Calculations on ScRu2Si [Cmcm] with r2SCAN yield an average imaginary part of the interband relative permittivity (800–2500 nm) of 29.
With r2SCAN, we obtain for AgPtSbS3 [No. 19] an incompressibility of 30 GPa.